TiV2Cl6 (C2/c) was studied in r2SCAN+rVV10, where its net spin moment equals 0.0 μ_B/atom.
Within HSE06 hybrid DFT, CsNa₂BO₃ (Pmmn) is found to have a calculated energy band gap of 5.3 eV.
the cesium lithium beryllium oxide CsLiBeO₂ (Pbcm) was studied in r2SCAN+rVV10, where its formation enthalpy equals -2.2 eV per atom.
Within r2SCAN meta-GGA, the lithium scandium telluride LiScTe₂ (P3̄m1) is found to have a cell volume per atom of 26 Å^3/atom.
orthorhombic Mo₄O₁₁ (Pnma) was studied in r2SCAN+U, where its theoretical density equals 4.02 g/cm3 and its DOS at the Fermi level equals 0.18 per eV per atom.
Within r2SCAN+rVV10, Nb₂OTe₂ (I4/mmm) is found to have a largest local moment of 0.37 μB, a magnetization of 0.00 T, a modulus of the electron spin polarization P(E_F) of 0.0 % and an energy of the lowest non-ferromagnetic order relative to the ferromagnetic state of -8.6 meV per magnetic atom.
cubic K₂SnBr₆ (Fm3̄m) was studied in vdW-DF3-opt2, where its theoretical density equals 3.90 g/cm3 and its decomposition energy (negative if stable) equals 20 meV per atom. When K2SnBr6 (phase not stated) is measured, the density is 3.783 g/cm³.
Within r2SCAN meta-GGA, the sodium copper iron sulfide NaCuFe₂S₄ (Cm) is found to have a net spin moment of 0.0 μ_B/atom.
Within GGA-PBE, the cesium titanium selenide Cs₄TiSe₄ (P4₂/nmc) is found to have a cell volume per atom of 43 Å^3/atom.
Gd-124 (Ba₂GdCu₄O₈) was studied in r2SCAN meta-GGA, where its cell volume per atom equals 14 Å^3/atom.
the radium titanium sulfide RaTiS₃ (Cmc2₁) was studied in HSE06 hybrid DFT, where its calculated direct gap E_g^dir equals 0.81 eV.
the nickel rhenium oxide NiReO₄ (P2₁/c) was studied in r2SCAN meta-GGA, where its net spin moment equals 0.2 μ_B/atom.
the silver copper manganese oxide Ag₂CuMnO₄ (C2/m) was studied in r2SCAN+U, where its theoretical density equals 6.83 g/cm3 and its decomposition energy (negative if stable) equals -36 meV per atom.
Within a test of r2SCAN+U+rVV10's magnetic order (no splitting calculated), the magnesium cobalt chloride MgCo₂Cl₆ (Pnnm) is found to have a HSE06 mean altermagnetic band splitting of 0.000 eV.
LaRh2P2 (I4/mmm) was studied in r2SCAN meta-GGA, where its formation enthalpy equals -1.2 eV per atom.
the cadmium iron oxide CdFe₂O₄ (R3m) was studied in r2SCAN meta-GGA, where its largest local moment equals 3.84 μB, its magnetization equals 0.71 T and its energy of the lowest non-ferromagnetic order relative to the ferromagnetic state equals -152 meV per magnetic atom.